First-principles data

1. ScGd5TeO12 (P1, no. 1): HISS maximum spin magnetic moment on a single atom 6.918 μ_B, energy of mixing ΔE_mix (reference states: Gd6TeO12 and Sc6TeO12, both in space group R-3) 13.11 meV/atom
2. ZnLiNaSiSe4 (Pc, no. 7): DFT-HSE06 calculated E_g^dir 3.534 eV
3. Rh2Ni3 (Immm): HSE03 (remark: doubtful: the cell isn't fully relaxed) calculated electronic band gap 0.00 eV
4. InGaAsP (Cc): SCAN+rVV10 atomic volume 23.8 Å^3/atom
5. WInO4 (Cmmm, no. 65): mBEEF (remark: doubtful: it includes the strain energy of another functional's geometry) formation energy per atom -1.93 eV per atom
6. SnCdLi2S4 (I-42m, no. 121), +3% biaxial strain in the (001) plane, other dimensions held: r²SCAN+D3(BJ) calculated electronic band gap 2.19 eV [experimental value: unstrained SnCdLi2S4 (orthorhombic, Pmn21): band gap 3.26 eV]
7. InBa5 (P4/mmm, no. 123), +1.2% biaxial strain in the (100) plane: AM05 density of states within about 0.2 eV of the Fermi energy 1.480 states/eV per atom
8. Ta6CN2 (P312): DFT-PBEsol formation energy per atom -0.94 eV per atom